Calculated properties

Calculations on a (110) film of CaYPt2 (about 10 Å thick (on the ordered crystal's own axes), with Cd for the outermost Ca) with HISS (remark: doubtful) yield a density of electronic states g(E) within roughly 0.2 eV on either side of the Fermi level of 0.386 states/eV per atom. With MACE-MPA-0 (machine-learned potential), we obtain for the intermetallic HfZrSn(001) surface [#62] (film 13.6 angstroms in thickness) a surface energy σ of 1.57 J m-2. With HSE, we obtain for intermetallic MnCo4Pd [#10] a density of electronic states g(E) within roughly 0.2 eV on either side of the Fermi level of 0.333 states/eV per atom, an electron spin polarization in an energy window around E_F of -36.26 % and a largest atomic spin magnetic moment of 3.996 μB. Calculations on intermetallic MoPt5 [#189] with GGA-PBEsol yield a density of electronic states g(E) within roughly 0.2 eV on either side of the Fermi level of 1.184 states/eV per atom, a VRH shear modulus G of 76.82 GPa, an aggregate Young's modulus Y (VRH) of 212.2 GPa, a stiffness matrix element C11 of 445.6 GPa, a stiffness matrix element C12 of 219.4 GPa and a stiffness matrix element C13 of 222.7 GPa. With r²SCAN, we obtain for the intermetallic Fe5Sn(10-10) surface [#164] (film 14.2 angstroms in thickness) a density of electronic states g(E) within roughly 0.2 eV on either side of the Fermi level of 0.554 states/eV per atom, an electron spin polarization in an energy window around E_F of -40.49 % and a largest atomic spin magnetic moment of 2.921 μB. With r²SCAN, we obtain for neutral V_As (site 3 of 4) in ordered In0.8Ga0.2P0.2As0.8 [#8] (periodic cell with 30 atoms) an average outward movement of the atoms coordinating the defect site of -0.037 Å and a maximum displacement of a host atom from its unrelaxed position of 0.562 Å. With r²SCAN, we obtain for TiNi2 [Fmmm] a lattice parameter a of 4.299 Å, a lattice parameter b of 4.300 Å, a c-axis lattice parameter of 7.911 Å, a ρ_calc of 7.505 g/cm³, an average nearest-neighbor distance of 2.510 Å and an average distance from Ti to its 10 nearest neighbors of 2.540 Å. With HSE, we obtain for the (001) surface of nickel copper telluride (NiCuTe) [#129] (film 5.8 angstroms in thickness) a density of electronic states g(E) within roughly 0.2 eV on either side of the Fermi level of 0.426 states/eV per atom. Calculations on technetium palladium platinum oxide (Tc2PdPtO8) [#2] with r²SCAN yield a density of electronic states g(E) within roughly 0.4 eV on either side of the Fermi level of 0.542 states/eV per atom and an excess enthalpy over a mechanical mixture of P21/c TcPdO4 and P21/c TcPtO4 of -1.000 meV atom⁻¹. Calculations on Ga substituting for Al (site 2 of 2) in V12Al3Ge [Pmmm] (1 in 6) with r2SCAN+D3(BJ)-ATM yield a density of electronic states g(E) within roughly 0.4 eV on either side of the Fermi level of 1.282 states/eV per atom. With GGA-PBEsol, we obtain for intermetallic SmPdZn [#189] a lattice parameter a of 7.140 Å, a c-axis lattice parameter of 4.063 Å, a ρ_calc of 8.948 g/cm³, an average nearest-neighbor distance of 2.781 Å and a shortest interatomic distance d_min of 2.650 Å. Calculations on the (100) surface of LaCoSb2 [P4/nmm] (4.3 Å film) with GGA-PBEsol yield an ionization energy of 4.18 eV. Calculations on neutral O_i in intermetallic LaCu2Zn10 [#2] (relative to the pure elements, supercell of 26 atoms) with GGA-PBEsol yield an E_form of -2.33 eV. With r²SCAN, we obtain for the Sn3AsTe2(001) surface [#12] (film 13.1 angstroms in thickness) a surface energy σ of 0.18 J m-2. With PET-OMat-S (machine-learned potential), we obtain for V2CrMn [Fm-3m] a formation energy of -0.20 eV/atom. Calculations on Ge substituting for Si in HfWSi [Pnma] (1 in 8) with r²SCAN yield a ΔE_sub of 0.54 eV.